DFT results

When CoCuAl2 (Imm2, No. 44) is calculated with HSE, the density of states N(E) averaged over approximately E_F ± 0.2 eV is 0.219 states/eV per atom, the mean Fermi speed is 7.362 10⁵ m/s, the modulus of rigidity (Hill average) is 56.97 GPa, the polycrystalline Young's modulus (Hill) is 152.1 GPa, the Voigt-Reuss-Hill Poisson ratio ν_VRH is 0.335 and the longitudinal sound velocity v_l (polycrystalline) is 6.184 km s⁻¹. We ran PBEsol on HSE06 bands+SOC on RbLiMgS2 (I-4m2) (remark: doubtful: the result may have an error that comes from the set-up or the analysis) and found that its directionally averaged electron mobility at 300 K is 86.55 cm²/(V s), its μ_e,ab (300 K) is 95.62 cm²/(V s) and its electron mobility (∥ c, 300 K) is 68.41 cm²/(V s). We ran BEEF-vdW on KGaGe (P63/mmc, No. 194) and found that its bulk modulus B_0 is 25 GPa. We ran HSE on BaCo2As2 (Fmmm, No. 69) and found that its atomic volume is 18.8 Å³/atom. When HfAgGe (P-6m2, No. 187) is calculated with r²SCAN, the ρλ along the c-axis is 12.73 10⁻¹⁶ Ω m². We ran LDA (VWN) on TiCo5 (Cmmm, No. 65) and found that its density of states N(E) averaged over approximately E_F ± 0.2 eV is 1.060 states/eV per atom, its spin polarization ratio near the Fermi energy is -44.90 % and its maximum local spin moment is 1.340 Bohr magnetons. We ran HSE on MgCdZn2 (I4/mmm, No. 139) and found that its lowest ω_opt(Γ) (< 0 if imaginary) is 95.44 cm-1. When PdAuIn2 (P4/mmm, No. 123) (at 10 GPa) is calculated with HSE12, the lowest ω_opt(Γ) (< 0 if imaginary) is 73.72 cm-1. When BeHg3TeS3 (R3m, No. 160) is calculated with GGA-PBEsol, the bulk modulus B_0 is 57 GPa. We ran HSE on Ta3Ge4Si2 (C222, No. 21) (remark: doubtful: it includes the strain energy of another functional's geometry) and found that its ΔH_f is -0.35 eV per atom. We ran LDA on LaPbSOCl (Pm, No. 6) (remark: doubtful: it includes the strain energy of another functional's geometry) and found that its mixing enthalpy with respect to P21/m LaPbO2Cl and P21/m LaPbS2Cl is 40.19 meV/atom. We ran GGA-PBEsol on V3Mo3Sn2 (R32, No. 155) (keeping the V3Mo3Ge2 lattice) and found that its basal-plane ρ_e-ph at 300 K is 34.74 μΩ cm, its phonon-limited resistivity along the c axis at 300 K is 32.31 μΩ cm, its electron-phonon coupling constant λ is 0.285 and its electron mean free path at 300 K is 5.957 nm. When La2YFe3Si6 (C2/m, No. 12) is calculated with vdW-DF3-opt1, the atomic volume is 17.3 Å³/atom. When Tl2SnZn2Te4 (C2/m, No. 12) is calculated with HSE, the calculated minimum vertical band gap is 1.307 eV. We ran optB88-vdW on Mg2Cd2STe3 (Cm, No. 8) (at 1.5 GPa) and found that its calculated minimum vertical band gap is 1.237 eV. When Pb2AlTaO6 (Fm-3m) (at 3 GPa) is calculated with GAM, the calculated band gap E_g is 2.94 eV. We ran GGA-PBEsol on CuGaSe2 (R-3m, No. 166) (remark: doubtful: the gap is so narrow that the bands may be crossed or inverted) and found that its calculated minimum vertical band gap is 0.411 eV. In experiments on CuGaSe2 (chalcopyrite, I-42d), the band gap is 1.68 eV (300 K). We ran r2SCAN+D3(BJ) on SiTe2 (Ibam) (at 6 GPa) and found that its atomic volume is 26.6 Å³/atom. When CaIn2PbBr6 (R3, No. 146) (uniaxially strained by +1.5% along [0001]) is calculated with sX-LDA, the calculated minimum vertical band gap is 3.460 eV. We ran HSE on Sr2ZnO3 (Immm, No. 71) and found that its ΔH_f is -2.20 eV per atom. When Ta5V (Cmmm) (+1.5% biaxial strain in the (010) plane) is calculated with HSE (remark: without LO-TO splitting), the highest optical phonon frequency at Γ is 230 cm-1. We ran HSE on CaRu2SiP (I4mm) (remark: doubtful: it includes the strain energy of another functional's geometry) and found that its ΔH_f is -0.99 eV per atom. When B2PAs (P-4m2) (at 16 GPa) is calculated with AM05, the atomic volume is 11.5 Å³/atom. When CoSnCl5F (P1) (at 1 GPa) is calculated with PBEsol+DMFT, the calculated band gap E_g is 2.52 eV.